Simulation summary

Task: estimate the r2SCAN result for the Au₂V₄CN (101̄0) surface [P3̄m1] (12.6 Å thick film) (remark: doubtful: the cells may be in different spin or electronic states, so their differences needn't come from the stated change).
Answer: surface formation energy 2.52 J/m²

Task: estimate the r2SCAN result for Ir₃Ti₄ [P6₃/m].
Answer: N(E) within ~0.4 eV of EF 0.599 states/eV per atom